DFT results

A neutral gallium vacancy (site 1 of 4) in Ga2AlN3 [Cm, no. 8] (supercell size: 24 atoms) was studied in PBE+D3(BJ), where its net spin moment of the cell equals 3 μB and its largest spin moment on one atom equals 0.620 μB. Within GGA-PBE, ordered In0.5Al0.5As0.5Sb0.5 [Pm, no. 6] is found to have a mean distance from In to its 4 nearest neighbours of 2.757 Å. Within r²SCAN, the (001) surface of InI [Cmcm] (9.3 Å film) is found to have a calculated smallest direct gap of 2.077 eV. The (1 0 0) facet of Ge2Si [Pmn21, no. 31] (hydrogen-terminated film, 8.0 Å thick) was studied in DFT-LDA, where its calculated band gap equals 1.15 eV. Within MACE-MPA-0 (machine-learned potential), OsPtO4 [Cmmm] (remark: without LO-TO splitting) is found to have a highest zone-center phonon of 583 cm⁻¹. Within GGA-PBEsol, the (10-10) facet of hexagonal NiSe [P63/mmc, no. 194] (film 9.5 angstroms in thickness) is found to have a surface energy of 0.64 J/m². Within r²SCAN, the (0 0 1) facet of C54-TiSi2 (film 8.5 angstroms in thickness) is found to have a density of states within about 0.2 eV of the Fermi level of 0.681 states/eV per atom. Within rSCAN, boron on the carbon site in H-phase Ti2AlC (1 in every 8 substituted) is found to have a density of states within about 0.4 eV of the Fermi level of 0.374 states/eV per atom. Within GGA-PBEsol, Ta2NbV3N6 [P-6, no. 174] is found to have a volume of 10.3 Å³ per atom. Within r2SCANh, Al substituting for Sb (next to 2 S, 1 Se and 3 Te) in Sb2SeSTe [P2/m] (1 in 16) is found to have a calculated widest gap near the Fermi level of 1.242 eV and a calculated gap between filled and empty levels of 1.242 eV. The neutral hydrogen interstitial in gahnite (ZnAl2O4) (supercell size: 28 atoms) was studied in PBE+D3, where its net spin moment of the cell equals 1 μB and its largest spin moment on one atom equals 0.671 μB. Within GGA-PBEsol, Ga substituting for C in C [I41/amd] (under -1% of biaxial strain in the (001) plane, 1 in 32) is found to have a substitution energy of 8.34 eV. Within GGA-PBE, Sr2ZrTiO6 [Fm-3m] is found to have a calculated band gap of 2.39 eV. The (010) surface of FeNiB [Ima2] (7.5 Å film) was studied in GGA-PBEsol, where its magnetic moment equals 0.84 μB per atom. A sheet of Mg4CaZnCl12 was studied in r²SCAN, where its calculated band gap equals 5.58 eV. Bismuth on the antimony site (site 1 of 2) in hexagonal GeSb4Te7 (1 in every 16 substituted) was studied in r2SCAN+rVV10, where its lattice constant a equals 4.279 Å, its lattice constant c equals 24.18 Å, its mean distance from the doped site to its 6 nearest neighbours equals 3.135 Å and its change in volume per atom equals 0.341 %.